Task: estimate the rev-vdW-DF2 result for an ordered monolayer of the amine C12H27N (R-NH2 → RNH2*, R = dodecyl) on bare Mo(110) surface (molecules packed at 3.58 per nm², 1 to a cell) (remark: this kind of calculation missed its lab check).
Answer: monolayer thickness (from the uncoated surface's top atom to the molecules', not counting H) 11.9 Å

Q: What does rev-vdW-DF2 give for an ordered monolayer of the carboxylic acid C12H24O3 (R-COOH → RCOO* + H*, R = 11-hydroxyundecyl, H* on a surface anion) on clean α-Al2O3(0001) surface (molecules packed at 5.11 per nm², 1 to a cell) (remark: this kind of calculation missed its lab check)?
A: The monolayer thickness (from the uncoated surface's top atom to the molecules', not counting H) is 15.7 Å.